{"formula": "gas-phase oxygen transfer Ru(dmbd)(CO)2 + N2O → RuO(dmbd)(CO)2 + N2", "case": "dmbd: 2,3-dimethylbutadiene", "xc": "r²SCAN-D4//ωB97X-D3(BJ)", "remark": "the same calculation in ωB97M-V missed its lab check on activation energies; spin-contaminated; part of the path wasn't followed, so the barrier may be higher", "transition-state enthalpy at 298 K (relative to the separated reactants, singlet path) [kJ/mol]": 66.7}
{"formula": "gas-phase reaction Si(CH3)2(N(CH3)2)2 + Si(NH2)4 → Si(CH3)2(NH2)(N(CH3)2) + Si(NH2)3(N(CH3)2)", "case": "second reactant: a molecular model of an amino group; surface modeled: silicon nitride", "xc": "ωB97M-V//ωB97X-D3(BJ)", "remark": "not checked against measurements; one step's saddle wasn't found in DFT", "transition-state enthalpy at 298 K (relative to the separated reactants, singlet path, step 1 of 2) [kJ/mol]": 108.1}
{"formula": "the gas-phase protolysis Si(CH3)3(N(CH3)2) + HI → SiI(CH3)3 + HN(CH3)2", "xc": "PBE0-D3(BJ)//ωB97X-D3(BJ)", "remark": "the same calculation in ωB97M-V missed its lab check on activation energies", "transition-state enthalpy at 298 K (relative to the separated reactants, singlet path, step 2 of 2) [kJ/mol]": 0.0}
{"formula": "the gas-phase reaction CoCp(CO)2 + Si(CH3)(OSiH3)3 → Co(CH3)(CO)2 + Si(OSiH3)3(cyclo[CHCHCHCHCH])", "case": "second reactant: a molecular model of a methyl; surface modeled: a low-k organosilicate", "xc": "PW6B95-D3(BJ)//ωB97X-D3(BJ)", "remark": "not checked against measurements", "transition-state enthalpy at 298 K (relative to the separated reactants, singlet path, step 2 of 2) [kJ/mol]": 259.3}
{"formula": "homogeneous gas reaction in which MoOF4 and AlH(CH3)2 swap ligands to yield MoH(O)F3 and Al(CH3)2F", "xc": "r²SCAN-D4//ωB97X-D3(BJ) (ωB97X-V for some structures)", "remark": "not checked against measurements", "transition-state enthalpy at 298 K (relative to the separated reactants, singlet path, step 2 of 2) [kJ/mol]": -90.3}
{"formula": "homogeneous gas reaction in which ScCl3 and SiH2Cl2 swap ligands to yield ScHCl2 and SiHCl3", "xc": "ωB97M-V//ωB97X-D3(BJ)", "remark": "not checked against measurements", "transition-state enthalpy at 298 K (relative to the separated reactants, singlet path, step 1 of 2) [kJ/mol]": 45.8}
{"formula": "the gas-phase protolysis MoO2I2 + N2H4 → MoO2(NH2NH)I + HI", "xc": "r²SCAN-D4//ωB97X-D3(BJ)", "remark": "the same calculation in ωB97M-V missed its lab check on activation energies", "transition-state enthalpy at 298 K (relative to the separated reactants, singlet path, step 2 of 2) [kJ/mol]": -14.3}
{"formula": "gas-phase oxidative-addition pathway from RuCl4 + H2 to RuH2Cl4", "xc": "ωB97M-V//ωB97X-D3(BJ)", "remark": "this method missed its lab check on activation energies; a ground state's spin is unsure; spin-contaminated; part of the path wasn't followed, so the barrier may be higher; a far lower saddle may exist", "transition-state enthalpy at 298 K (relative to the separated reactants, singlet path) [kJ/mol]": 114.6}
{"formula": "the gas-phase ligand exchange RhCl3 + BH3 → RhHCl2 + BH2Cl", "xc": "CCSD(T)//ωB97X-D3(BJ)", "remark": "not checked against measurements; a ground state's spin is unsure; part of the path wasn't followed, so the barrier may be higher; its basis overbinds saddles with such heavy atoms, so the barrier is probably too low", "transition-state enthalpy at 298 K (relative to the separated reactants, singlet path, step 1 of 2) [kJ/mol]": -139.1}
{"formula": "the gas-phase ligand exchange Pt(MeCp)(CH3)3 + AlH3 → PtH(MeCp)(CH3)2 + AlH2(CH3)", "xc": "ωB97M-V//ωB97X-D3(BJ)", "remark": "not checked against measurements", "transition-state enthalpy at 298 K (relative to the separated reactants, singlet path, step 1 of 2) [kJ/mol]": 32.5}
{"formula": "gas-phase silylation Ir(acac)(CO)2 + SiH2Cl2 → Ir(SiHCl2)(CO)2 + Hacac", "case": "Hacac: acetylacetone (enol), acac: acetylacetonate", "xc": "ωB97M-V//ωB97X-D3(BJ)", "remark": "not checked against measurements", "transition-state enthalpy at 298 K (relative to the separated reactants, singlet path, step 2 of 2) [kJ/mol]": 85.2}
{"formula": "gas-phase reaction SiCl(CH3)3 + Si(CH3)(OSiH3)3 → Si(CH3)4 + SiCl(OSiH3)3", "case": "second reactant: a molecular model of a methyl; surface modeled: a low-k organosilicate", "xc": "PBE0-D3(BJ)//ωB97X-D3(BJ)", "remark": "not checked against measurements; another of the model's groups binds in the highest saddle, which may lie too low", "transition-state enthalpy at 298 K (relative to the separated reactants, singlet path, step 1 of 2) [kJ/mol]": 213.1}
{"formula": "gas-phase ligand exchange Rh(acac)(cod) + Zn(C2H5)2 → Rh(C2H5)(cod) + Zn(C2H5)(acac)", "case": "acac: acetylacetonate, cod: 1,5-cyclooctadiene", "xc": "PW6B95-D3(BJ)//ωB97X-D3(BJ)", "remark": "not checked against measurements; the saddle lies below the separated products; part of the path wasn't followed, so the barrier may be higher", "transition-state enthalpy at 298 K (relative to the separated reactants, singlet path) [kJ/mol]": 12.6}
{"formula": "homogeneous gas reaction in which SiCl4 and AlH3 swap ligands to yield SiHCl3 and AlH2Cl", "xc": "ωB97M-V//ωB97X-D3(BJ)", "remark": "not checked against measurements", "transition-state enthalpy at 298 K (relative to the separated reactants, singlet path, step 1 of 2) [kJ/mol]": 4.4}
{"formula": "gas-phase proton-transfer reaction TaCl5 + N2H4 → Ta(NH2NH)Cl4 + HCl", "xc": "PW6B95-D3(BJ)//ωB97X-D3(BJ)", "remark": "the same calculation in ωB97M-V missed its lab check on activation energies", "transition-state enthalpy at 298 K (relative to the separated reactants, singlet path, step 1 of 2) [kJ/mol]": -7.7}
{"formula": "formation of IrCl(CO)2 and BCl2OC(CH3)(CHC(CH3)(O)) from Ir(acac)(CO)2 and BCl3 via gas-phase ligand exchange", "case": "acac: acetylacetonate", "xc": "PW6B95-D3(BJ)//ωB97X-D3(BJ)", "remark": "not checked against measurements", "transition-state enthalpy at 298 K (relative to the separated reactants, singlet path, step 2 of 2) [kJ/mol]": -13.9}
{"formula": "homogeneous gas reaction in which SiCl4 and AlH(CH3)2 swap ligands to yield SiHCl3 and Al(CH3)2Cl", "xc": "ωB97M-V//ωB97X-D3(BJ)", "remark": "not checked against measurements", "transition-state enthalpy at 298 K (relative to the separated reactants, singlet path, step 2 of 2) [kJ/mol]": -3.8}
{"formula": "gas-phase reaction Si(CH3)3(NHSi(CH3)3) + Si(NH2)4 → Si(CH3)3(NH2) + Si(CH3)3(NHSi(NH2)3)", "case": "second reactant: a molecular model of an amino group; surface modeled: silicon nitride", "xc": "r²SCAN-D4//ωB97X-D3(BJ)", "remark": "not checked against measurements; part of the path wasn't followed, so the barrier may be higher", "transition-state enthalpy at 298 K (relative to the separated reactants, singlet path) [kJ/mol]": 121.9}
{"formula": "homogeneous gas reaction in which WF6 and AlCl3 swap ligands to yield WClF5 and AlCl2F", "xc": "CCSD(T)//ωB97X-D3(BJ)", "remark": "not checked against measurements; a lower saddle may exist; its basis overbinds saddles with such heavy atoms, so the barrier is probably too low", "transition-state enthalpy at 298 K (relative to the separated reactants, singlet path, step 2 of 2) [kJ/mol]": 31.9}
{"formula": "reaction of RhCl(CO)2 with SiH2Cl2 to form Rh(SiHCl2)(CO)2 and HCl in the gas phase", "xc": "CCSD(T)//ωB97X-D3(BJ)", "remark": "not checked against measurements; a lower saddle may exist; its basis overbinds saddles with such heavy atoms, so the barrier is probably too low", "transition-state enthalpy at 298 K (relative to the separated reactants, singlet path, step 2 of 2) [kJ/mol]": -3.0}
{"formula": "the gas-phase ligand exchange Rh(CH2CHCHCH2)Cp + AlCl3 → Rh(CH2CHCHCH2)Cl + AlCpCl2", "xc": "PW6B95-D3(BJ)//ωB97X-D3(BJ)", "remark": "not checked against measurements", "transition-state enthalpy at 298 K (relative to the separated reactants, singlet path, step 1 of 2) [kJ/mol]": -17.1}
{"formula": "the gas-phase ligand exchange Ir(acac)(CO)2 + Zn(C2H5)2 → Ir(C2H5)(CO)2 + Zn(C2H5)(acac)", "case": "acac: acetylacetonate", "xc": "PBE0-D3(BJ)//ωB97X-D3(BJ)", "remark": "not checked against measurements; DFT didn't confirm the whole path; part of the path wasn't followed, so the barrier may be higher", "transition-state enthalpy at 298 K (relative to the separated reactants, singlet path) [kJ/mol]": 20.1}
{"formula": "addition reaction MoO2Cl2 + HCHO → Mo(HCOO)(OH)Cl2 in the gas phase", "xc": "ωB97M-V//ωB97X-D3(BJ)", "remark": "not checked against measurements", "transition-state enthalpy at 298 K (relative to the separated reactants, triplet path, step 1 of 2) [kJ/mol]": 231.8}
{"formula": "homogeneous gas reaction in which MoOF4 and Al(CH3)3 swap ligands to yield MoO(CH3)F3 and Al(CH3)2F", "xc": "r²SCAN-D4//ωB97X-D3(BJ)", "remark": "not checked against measurements", "transition-state enthalpy at 298 K (relative to the separated reactants, singlet path, step 2 of 2) [kJ/mol]": -55.8}
{"formula": "the gas-phase ligand exchange Mo(CH2CHCH2)Cp(CO)2 + AlCl3 → MoCpCl(CO)2 + Al(CH2CHCH2)Cl2", "xc": "PW6B95-D3(BJ)//ωB97X-D3(BJ)", "remark": "not checked against measurements", "transition-state enthalpy at 298 K (relative to the separated reactants, singlet path, step 1 of 2) [kJ/mol]": 25.3}
{"formula": "addition reaction MoOF4 + BH3 → MoH(BH2O)F4 in the gas phase", "xc": "ωB97M-V//ωB97X-D3(BJ)", "remark": "not checked against measurements", "transition-state enthalpy at 298 K (relative to the separated reactants, singlet path, step 1 of 2) [kJ/mol]": 12.3}
{"formula": "homogeneous gas reaction in which MoBr4 and AlH3 swap ligands to yield MoHBr3 and AlH2Br", "xc": "ωB97M-V//ωB97X-D3(BJ)", "remark": "not checked against measurements; the saddle lies below the separated products; part of the path wasn't followed, so the barrier may be higher", "transition-state enthalpy at 298 K (relative to the separated reactants, triplet path) [kJ/mol]": -65.4}
{"formula": "gas-phase ligand exchange Cu(dmap)2 + BH3 → CuH(dmap) + BH2OCH(CH2N(CH3)2)(CH3)", "case": "dmap: 1-dimethylamino-2-propoxide", "xc": "r²SCAN-D4//ωB97X-D3(BJ)", "remark": "not checked against measurements", "transition-state enthalpy at 298 K (relative to the separated reactants, doublet path, step 1 of 2) [kJ/mol]": -140.3}
{"formula": "gas-phase oxidative-addition pathway from CuCl + SiH2Cl2 to CuH(SiHCl2)Cl", "xc": "PW6B95-D3(BJ)//ωB97X-D3(BJ)", "remark": "the same calculation in ωB97M-V missed its lab check on activation energies; part of the path wasn't followed, so the barrier may be higher", "transition-state enthalpy at 298 K (relative to the separated reactants, triplet path) [kJ/mol]": 242.6}
{"formula": "gas-phase ligand exchange Ir(acac)(cod) + BH3 → IrH(cod) + BH2OC(CH3)(CHC(CH3)(O))", "case": "acac: acetylacetonate, cod: 1,5-cyclooctadiene", "xc": "PBE0-D3(BJ)//ωB97X-D3(BJ)", "remark": "not checked against measurements", "transition-state enthalpy at 298 K (relative to the separated reactants, singlet path, step 2 of 2) [kJ/mol]": -59.3}
{"formula": "gas-phase ligand exchange Ru(EtCp)(dmpd) + Al(CH3)3 → Ru(EtCp)(CH3) + Al(dmpd)(CH3)2", "case": "dmpd: 2,4-dimethylpentadienyl", "xc": "PW6B95-D3(BJ)//ωB97X-D3(BJ)", "remark": "not checked against measurements", "transition-state enthalpy at 298 K (relative to the separated reactants, singlet path, step 1 of 2) [kJ/mol]": 59.0}
{"formula": "addition reaction MoOF4 + BCl3 → Mo(BCl2O)ClF4 in the gas phase", "xc": "r²SCAN-D4//ωB97X-D3(BJ)", "remark": "not checked against measurements", "transition-state enthalpy at 298 K (relative to the separated reactants, singlet path, step 2 of 2) [kJ/mol]": 17.4}